First-principles data

[DFT (LDA)] monoclinic P21/c Hf0.5Zr0.5O2 with 12.5% cation-site Sc doping and 3.12% of O sites vacant for charge compensation, lattice-matched to the polar phase's (001) plane under -2% biaxial strain, own minimum-energy orientation, cation disorder from a single Hf14Zr14Sc4O62 SQS (remark: not checked against measurements; the polar phase is strongly distorted): relative energy with respect to the ferroelectric Pca2_1 film = -6.7 meV per formula unit
[LAK on r2SCAN geometries] In-Zn-O in the amorphous phase (In:Zn at. ratio 1:5), O atom (bonded to 4 Zn; 3.64 Å from the defect) at interstitial H (charge -1; as H on metal; nearest metals Zn at 1.7 Å, Zn at 1.8 Å, Zn at 2.2 Å, Zn at 2.7 Å and Zn at 2.7 Å) (remark: such values missed their lab check; a learned potential made the glass; usually not the lowest form at this charge; the sign means little, as η is near 1): ¹⁷O quadrupole coupling constant (C_Q) = 2.13 MHz
[DFT-HSE06] α-Al2O3 (R-3c), Si on Al's site next to Zn on Al's site, charge +1, spin 1/2, about C1 symmetry: net spin magnetization summed over all Al sites = -0.01 electrons, net spin magnetization summed over all O sites = 0.88 electrons, net spin magnetization summed over all Si sites = 0.00 electrons, net spin magnetization summed over all Zn sites = 0.14 electrons
[ωB97X-D3(BJ)] transition state of the oxygen-transfer reaction RuH2(PF3)3 + N2O → RuH2(O)(PF3)3 + N2 in the gas phase, step 2 of 2 on the triplet surface: magnitude of ν_imag = 402 cm-1, sum of Hirshfeld charges on the atoms of the first reactant = 0.33 e, net spin population (α − β) on the first reactant moiety = 0.93
[r2SCAN+rVV10] siloxane-terminated α-quartz SiO2(0001), bare, etch step (*O)2SiF2 + HF(g) + HF(g) → (*O)SiF3 + *OH + HF(g) (HF breaking the Si-O back bond, with a second HF as the proton's relay; once the site has reacted with 2 HF), simulation box with 1.44 nm² in-plane area: change in zero-point energy from the adsorbed reactant to the transition state = -0.08 eV, zero-point energy correction to the TS energy with respect to the isolated reactants = 0.07 eV, E_coads(with ZPE) − E_coads(without ZPE) for both molecules before reaction = 0.15 eV, zero-point vibrational energy (ZPVE) correction to the reaction energy, with reactants and products at infinite separation = 0.09 eV
[DFT-r2SCAN] Hf on In's site near the interface of amorphous HfO2 on amorphous In2O3, 3.0 Å into the amorphous In2O3 from interface 1, at a site bonded to 6 O (remark: one site in one model; a metastable level in HSE06; the glass itself may hold the carrier; includes a wider rearrangement of the stack; involves a charge at which the stack's own anions bond to each other; not converged with the cell's size): defect level (+3/+2) above EV of a-In2O3 = 0.66 eV
[r2SCAN with HSE06 band edges] zircon (ZrSiO4), Mo_Si defect (remark: less sure for a partly filled d or f shell; the host's gap may be too narrow): trap level Et − Ev (2+/1+) = 3.05 eV, trap depth Ec − Et (2+/1+) = 3.40 eV, trap level Et − Ev (1+/0) = 3.81 eV, trap depth Ec − Et (1+/0) = 2.64 eV, trap level Et − Ev (0/1-) = 5.18 eV, trap depth Ec − Et (0/1-) = 1.27 eV
[LAK on r2SCAN geometries] a-In–Ga–Zn–O with cation ratio In:Ga:Zn = 1:2:1, In atom (bonded to 6 O at 2.08 to 2.48 Å), pristine, quenched model 6 (remark: such values missed their lab check, which had only other elements; a learned potential made the glass): ¹¹⁵In nuclear quadrupole coupling constant (C_Q) = -247 MHz
[r2SCAN+rVV10] amorphous HfO2 surface with OH at an areal density of 6.7 nm⁻², surface O atom (bonded to Hf, and to C of the adsorbate; accepting an H bond from O; 1.4 Å below the adsorbate-free surface's top heavy atom) beside reacted CF2 (turned into CHF2 (with H from the slab, on Hf and O)), 0.84 nm⁻² coverage (remark: one small patch, and a learned potential made the glass; other products may be lower): oxygen–hafnium bond length = 2.12 Å, O–C bond length to the adsorbate = 1.30 Å, H···A hydrogen-bond length (accepted from O) = 2.23 Å
[r2SCAN+rVV10] Hf0.5Zr0.5O2 + 6.25 at.% Sr (cation basis), orthorhombic Pbca, antipolar, with 3.12% of O sites empty to balance the dopant charge, lattice-matched to the polar phase's (001) plane under -2% biaxial strain, own minimum-energy orientation, cation disorder from a single Hf15Zr15Sr2O62 SQS: O effective coordination number = 3.3, average first-shell bond length of O = 2.134 Å
[r2SCAN+rVV10] polar orthorhombic ZrO2 (space group Pca2_1) with 3.12% of the cations replaced by Sc and 1.56% of the anions replaced by Cl, no applied stress, one quasirandom Zr31ScO63Cl supercell, lowest-energy route found for polarity inversion of 32 f.u., path unconstrained (remark: the saddle is unconfirmed): cell volume per cation at the saddle point = 34.36 Å³, calculated electronic band gap (at the transition state) = 4.43 eV
[HSE06 on r2SCAN geometries] In-Ga-O in the amorphous phase (In:Ga at. ratio 2:1), O atom (bonded to 3 In and 1 Ga; 3.24 Å from the defect) at an O vacancy holding one H (charge +1; as H on metal; the missing O was bonded to 2 In and 2 Ga; nearest metals Ga at 1.8 Å, In at 2.2 Å, Ga at 2.3 Å, In at 2.4 Å and Ga at 3.4 Å) (remark: such values missed their lab check; a learned potential made the glass; the structure isn't a minimum in HSE06): ¹⁷O quadrupole coupling constant (C_Q) = 3.39 MHz